Calculated properties

1. GaZn4Pd3La2 (P-4m2): r2SCAN σ_abs/V for a small spherical nanoparticle in water at λ = 400–700 nm 23 μm²/μm³, σ_abs/V for a small spherical nanoparticle in water at λ = 700–1350 nm 4.4 μm²/μm³
2. Rh4NiMn3 (Pmmm): r2SCAN σ_abs/V for a small spherical nanoparticle in water at λ = 400–700 nm 9.1 μm²/μm³, σ_abs/V for a small spherical nanoparticle in water at λ = 700–1350 nm 3.9 μm²/μm³
3. RhRu3Y4 (Pmmm): r2SCAN σ_abs/V for a small spherical nanoparticle in water at λ = 400–700 nm 20 μm²/μm³, σ_abs/V for a small spherical nanoparticle in water at λ = 700–1350 nm 8.0 μm²/μm³
4. Pt3MgCa3 (Cmcm): r2SCAN σ_abs/V for a small spherical nanoparticle in water at λ = 400–700 nm 25 μm²/μm³, σ_abs/V for a small spherical nanoparticle in water at λ = 700–1350 nm 7.2 μm²/μm³
5. Sn2Ni9Nb (P4/mmm): r2SCAN σ_abs/V for a small spherical nanoparticle in water at λ = 400–700 nm 14 μm²/μm³, σ_abs/V for a small spherical nanoparticle in water at λ = 700–1350 nm 2.9 μm²/μm³
6. GaZnY (Immm): r2SCAN σ_abs/V for a small spherical nanoparticle in water at λ = 400–700 nm 18 μm²/μm³, σ_abs/V for a small spherical nanoparticle in water at λ = 700–1350 nm 6.5 μm²/μm³
7. ScZrIrCu (F-43m): r2SCAN σ_abs/V for a small spherical nanoparticle in water at λ = 400–700 nm 19 μm²/μm³, σ_abs/V for a small spherical nanoparticle in water at λ = 700–1350 nm 7.0 μm²/μm³
8. Pd5InTe (P4/mmm): r2SCAN σ_abs/V for a small spherical nanoparticle in water at λ = 400–700 nm 19 μm²/μm³, σ_abs/V for a small spherical nanoparticle in water at λ = 700–1350 nm 3.6 μm²/μm³